First-principles data

With r2SCAN, we obtain for chlorine replacing bromine (next to 6 K) in Br3CsK2 [#164] (substituted fraction x = 1/12) a substitution energy of -0.25 eV.